{"compound": "freestanding (110)-oriented tetragonal ZrO₂ (P42/nmc) thin film with a thickness of 6 cation layers", "system": "Miller indices referred to a 3.6 × 3.6 × 5.2 Å cell, 1 HF adsorbed per 26 Å² surface cell on each side", "method": "r²SCAN+rVV10", "remark": "not checked against measurements; the bare film is only metastable; it may have no barrier to the lower form; sensitive to the arrangement of H; only metastable", "ionisation energy minus that of the adsorbate-free film (taken from the bulk valence band edge, mean of both sides) [eV]": -0.04}
{"compound": "vacuum-separated HfO₂ (101) slab containing 8 cation planes and constructed from the non-centrosymmetric orthorhombic structure (space group Pca2_1)", "system": "polar axis [001], (1×2) surface cell of 73 Å² with 1 × (F⁻ adsorbed on the P+ surface, F substituted for O on the P− surface)", "method": "r²SCAN+rVV10", "remark": "not checked against measurements; the bare film is only metastable", "ionisation energy minus that of the adsorbate-free film (taken from the bulk valence band edge, mean of both sides) [eV]": 0.39}
{"compound": "a free-standing (110) film of 6 cation layers cut from tetragonal (P42/nmc) Hf0.5Zr0.5O2", "system": "indexed on a 3.6 × 3.6 × 5.2 Å cell, Hf and Zr in alternate planes, with 2 HF taken up on each face per 26 Å² cell", "method": "r²SCAN+rVV10", "remark": "not checked against measurements; the bare film is only metastable; it may have no barrier to the lower form; sensitive to the arrangement of H; only metastable", "ionisation energy minus that of the adsorbate-free film (taken from the bulk valence band edge, mean of both sides) [eV]": -0.62}